DFT results

Ra2CaPtO6 (Fm-3m) by r2SCAN-L => density of states within about 0.4 eV of the Fermi level 0.672 states/eV per atom
Al2InC (#194) by r²SCAN => density of states within about 0.4 eV of the Fermi level 0.155 states/eV per atom
Ba4Ag2O (P21/m) by r²SCAN => formation energy -0.91 eV per atom
CaPt2O4 (P42/mmc), neutral Pt-on-Ca antisite, 28-atom cell by r²SCAN => mean outward shift of the defect site's first shell of neighbours -0.201 Å, largest shift of a host atom 0.386 Å
Mg2CaS3 (#71), v_Mg^× defect, 30-atom supercell, elemental reference states by GGA-PBEsol (remark: doubtful) => formation energy 5.58 eV
Ti2Te3 (C2/m) by r²SCAN => shortest distance between two atoms 2.726 Å
chromium gallium carbide (#160), (11-20)-oriented surface, 4.2 Å thick layer by r²SCAN => density of states within about 0.2 eV of the Fermi level 0.483 states/eV per atom, spin polarisation near the Fermi level 36.46 %, largest spin moment on one atom 2.526 μB
ordered HfGa0.5Al1.5 (#166), Hf_Ga^× defect, cell size N_atoms = 24 by HSE => density of states within about 0.4 eV of the Fermi level 0.337 states/eV per atom
M-type GdTaO4 (C2/c), (110) surface, 9.6 Å film by GGA-PBEsol => largest spin moment on one atom 6.871 μB
akimotoite (MgSiO3) (R-3), Pt substituting for Mg, 1 in 8 by HSE => substitution energy 7.88 eV
Al8Ga2P4SbAs5 (#5) by MACE-MPA-0 (machine-learned potential) => energy of mixing from GaAl4P2As3 and GaAl4P2Sb3 in the Imm2 structure 7.186 meV/atom
tavorite-type FeLiSO4F, Te_S defect, on 1 of 4 sublattice sites by SOGGA (remark: doubtful: it includes the strain energy of another functional's geometry) => substitution energy 1.66 eV
In2Ga2BAs5 (I-4m2), (100) surface, 4.0 Å film by GGA-PBEsol => electron affinity 4.18 eV
MgZnSSe (R3m), (11-20) surface, 6.0 Å film by vdW-DF-cx (remark: doubtful: it includes the strain energy of another functional's geometry) => surface energy 0.70 J/m²
KCN (Pmmn), (001) surface, 10.5 Å film by HSE => calculated band gap 6.42 eV
BiSn3Cu2Au2 (#156), Sn_Au^× defect (next to 3 Bi, 2 Cu and 3 Sn), cell size N_atoms = 32 by HISS => density of states within about 0.4 eV of the Fermi level 0.344 states/eV per atom
RhPoAt (#12), sheet, 1 monolayer by HSE06+D3(BJ) => ionization potential 5.00 eV
L12 Pt3Ti (#221), Li_Pt defect, on 1 of 24 sublattice sites by r2SCAN+rVV10 => substitution energy 0.57 eV
Pt3Pd5 (R-3m) by r²SCAN => lattice constant a 5.533 Å, lattice constant c 13.59 Å
YWN3 (Ama2), (100) surface, 3.7 Å film by HSE => calculated smallest direct gap 2.445 eV
V3Zr2Hf3N8 (#160), C_N defect (site 3 of 8), with 12.5% carbon by GGA-PBEsol (remark: doubtful: the cell's symmetry or starting geometry may have kept it from a lower structure) => mean distance from the doped site to its 6 nearest neighbours 2.173 Å
BiNiF6 (R-3), Cd substituting for Ni, 1 in 4 by r²SCAN => lattice constant a 5.146 Å, lattice constant c 15.05 Å, mean distance from the doped site to its 6 nearest neighbours 2.205 Å, change in volume per atom -0.697 %
Pb2LuSbO6 (#12), O_i^× defect, cell size N_atoms = 30 by r²SCAN (remark: doubtful: the cell's symmetry or starting geometry may have kept it from a lower structure) => calculated widest gap near the Fermi level 1.777 eV, calculated gap between filled and empty levels 0.399 eV
MnMgP (#129), (100)-oriented surface, 9.3 Å thick layer by optB86b-vdW => work function 4.33 eV